DFT results

When an O atom (bonded to 1 In, 1 Ga and 1 Zn; to 1 In, 1 Ga and 2 Zn without the defect; 3.60 Å from the defect) at an O vacancy holding one H (charge +1; as H on metal; the missing O was bonded to 1 Ga and 2 Zn; nearest metals Zn at 1.9 Å, Zn at 2.1 Å, Ga at 2.1 Å, Zn at 2.8 Å and In at 3.3 Å) in InGaZnO4 in the amorphous phase is calculated with HSE06 on r2SCAN geometries (remark: such values missed their lab check; a learned potential made the glass; includes a lasting rearrangement of the glass), the quadrupole coupling C_Q of ¹⁷O is 5.76 MHz.